DFT results

formula & space group & theory & lowest optical-branch frequency at the BZ center (negative for an imaginary mode) [1/cm] \\
\hline
magnesium yttrium rhodium germanide (MgYRh$_2$Ge$_2$) & P$\bar{3}$m1 & DFT-PBEsol & 114.7 \\
hafnium iron nickel silicide (HfFeNiSi$_2$) & I$\bar{4}$m2 & PET-OMat-S (machine-learned potential) & 125.8 \\